compound, case, functional, remark, result
rock-salt magnesium oxide, "nitrogen-vacancy pair (N_{O}–V_{O}), charge 0, spin 1/2, about C2v symmetry, nucleus: O with 6 Mg at 2.08 to 2.14 Å, 2.08 Å from the atom with the most spin, mean of 2 alike", r2SCAN on HSE06 geometries, in a test radical the isotropic part was over 25% off the all-electron value, ¹⁷O A_iso -15.4 MHz; anisotropic ¹⁷O hyperfine coupling constant b (A∥ = a + 2b) -3.12 MHz
diffusion of the interstitial C along the coincidence interface of tetragonal MoSi2(110) with two sheets of graphene, "supercell with 4:13 surface unit cells, rotation angle 13.9°, in-plane strains in graphene of 2.1% and 1.8%", r2SCAN+rVV10, the same calculation in r2SCAN missed its lab check; an idealized interface, "activation energy for migration along [-111] 1.65 eV; migration energy in the plane, orthogonal to [-111] 1.65 eV; excess migration barrier over bulk for the easiest direction 1.13 eV; migration barrier in the easiest direction minus the bulk's, plus the segregation energy -2.78 eV"
α-cristobalite SiO2(101) with 4.9 single silanols per nm², "band of the Mo-H stretch of MoH bonded to two N and O (one mode per cell) at the reacting site after the step O-Mo(NMe2)3* → O-MoH(NMe2)2* + MeN=CH2 (earlier: Mo(NMe2)4 binds at O-H and loses NMe2 as HNMe2), 1.6 nm² cell", PBEsol, such values missed their lab check in r2SCAN+rVV10; the product may have lower forms, ν̃_harm 1798 1/cm
"rearranged form of amorphous Al2O3 with OH, then modified (OH replaced by Cl: 5.4 per nm²)", "recoil ejection of AlCl from the surface, kick along the outward normal to the group fragment of 1 Al and 1 Cl as a whole with ligands that it shared with its neighbours, which has 3 Al-O and 1 Cl-Al bonds to the surface and whose Al lies 3.80 Å below the highest atom, 1.11 nm² cell at 0 K, one trajectory after a recoil of 28.84 eV", r2SCAN molecular dynamics, a learned potential made the glass, rise of the fragment of 1 Al and 1 Cl (at 47.98 fs) 3.57 Å; rise of the fragment of 1 Al and 1 Cl (at 56.17 fs) 4.04 Å; rise of the fragment of 1 Al and 1 Cl (at 64.92 fs) 4.52 Å; rise of the fragment of 1 Al and 1 Cl (at 73.92 fs) 5.00 Å; rise of the fragment of 1 Al and 1 Cl (at 84.36 fs) 5.55 Å; rise of the fragment of 1 Al and 1 Cl (at 94.08 fs) 6.06 Å